We ran PBEsol on Cd2Mn3O8(110) (space group C2/m) (5.0 Å thick) (remark: not the ground state) and found that its γ_surf is 1.08 J m-2.
When a neutral palladium vacancy (VPd) in FePt6Pd (space group P4/mmm) (32-atom host supercell) is calculated with PBEsol, the DOS near EF (about ±0.4 eV) is 1.055 states/eV per atom, the electron spin polarization in an energy window around EF is -7.41 % and the maximum atom-resolved spin moment is 3.307 μ_B.
When Rb substituting for Ba (4-fold site) in Ba3YSb3 (space group C2/c) (1 in 12) is calculated with PBEsol, the substitution energy is 1.64 eV.
When BaMg6Zn4 (space group P-6m2) is calculated with MS0, the DOS near EF (about ±0.4 eV) is 0.399 states/eV per atom.
We ran HSE06 on Li substituting for Zn in BaMgZn2Ga2 (space group P-3m1) (1 in 18) and found that its substitution energy is 0.12 eV.
When antiferroelectric NaCN(001) (19.4 Å thick) is calculated with PBEsol, the electron affinity (EA) is 2.85 eV.
When Nb8Mn5Fe3 (space group Pm-3m) is calculated with LDA, the DOS near EF (about ±0.4 eV) is 0.912 states/eV per atom, the electron spin polarization in an energy window around EF is 24.31 % and the maximum atom-resolved spin moment is 0.876 μ_B.
When Na2TlPO4(100) (space group I-42m) (5.6 Å thick) is calculated with r2SCAN, the ionization energy is 5.64 eV.
When Zr6CN2(10-10) (space group P-31m) (14.7 Å thick) is calculated with r²SCAN+SOC, the DOS near EF (about ±0.2 eV) is 0.870 states/eV per atom.
When Ca2Pt2Ge(100) (space group Fdd2) (4.9 Å thick) is calculated with r²SCAN+SOC, the DOS near EF (about ±0.2 eV) is 0.496 states/eV per atom.
We ran HSE06 on Mo3Co3Al2(10-10) (space group R32) (8.0 Å thick) and found that its DOS near EF (about ±0.2 eV) is 0.608 states/eV per atom.
We ran PBEsol on a neutral Ga-on-P antisite in GaAlNP (space group Pmn21) (32-atom cell) and found that its average outward displacement of the defect's nearest neighbors is 0.082 Å and its maximum change in position of a host atom is 0.325 Å.
When Mg2LaPt(010) (space group Cmcm) (5.2 Å thick) is calculated with rev-vdW-DF2 (remark: doubtful: it includes the strain energy of another functional's geometry), the γ_surf is 0.94 J m-2.
When an atomically thin sheet of CoSBr (space group C2/m) (1-layer) is calculated with LDA, the theoretical band gap Eg is 0.65 eV.
When the neutral oxygen interstitial (O_i) in Hf8C4N3 (space group C2/m) (30-atom host supercell, chemical potentials taken from the elemental phases) is calculated with MACE-MPA-0 (machine-learned potential), the formation energy E_f is -5.24 eV.
When a phosphorus dopant on a sulfur site (PS) (site 1 of 3) in Cd2Zn4S3Se3 (space group P3m1) (1 out of 12) is calculated with PBEsol, the substitution energy is 1.84 eV.